Simulation summary

C$_{12}$H$_{12}$ErNaO$_{12}$ (space group C222$_1$) / r2SCAN+rVV10 / mean Bader charge (Na) 0.91 e / mean Bader charge (Er) 2.30 e / mean Bader charge (H) 0.36 e / mean Bader charge (C) 0.64 e / mean Bader charge (O) -1.27 e
MnTi2Te6 (space group C2/m) / r2SCAN+rVV10 / volume 27 Å³ per atom
Y$_2$NiGe (space group P2$_1$/m) / r2SCAN / mean Bader charge (Y) 1.59 e / mean Bader charge (Ni) -1.45 e / mean Bader charge (Ge) -1.73 e
CoNi (space group Pnma) / r2SCAN / resistivity times mean free path along worst axis 7.72 ×10⁻¹⁶ Ω m² / spin polarisation of current 60 %
KRuP (space group P4/nmm) / r2SCAN+rVV10 / interband ε2 (0.5 eV) 10 / interband ε2 (0.75 eV) 15 / interband ε2 (1 eV) 9.9 / interband ε2 (1.25 eV) 5.8 / interband ε2 (1.5 eV) 5.1 / interband ε2 (2 eV) 8.1
V$_3$Ir$_4$Al$_8$ (space group Pm$\bar{3}$m) / r2SCAN / unscreened plasma energy of free electrons 3.91 eV / lowest plasmon 20.48 eV / plasmonic quality −ε1/ε2 at 633 nm 0.10 / sunlight absorbed by an opaque piece 46 % / daylight through a 10 nm film 38 % / mean interband ε2 from 800 to 2500 nm 27
ordered W$_{0.5}$Mo$_{0.5}$ (space group Imma) / r2SCAN / shear modulus 144 GPa / Young's modulus 372 GPa / Poisson ratio 0.29 / density 14.7 g/cm³ / hydrostatic bulk modulus 297 GPa / universal anisotropy index 0.10
Ba2NiIr3Sn4 (space group P-4m2) / r2SCAN / mean Bader basin volume (Ba) 24.7 Å³ / mean Bader basin volume (Ni) 17.2 Å³ / mean Bader basin volume (Ir) 26.8 Å³ / mean Bader basin volume (Sn) 21.2 Å³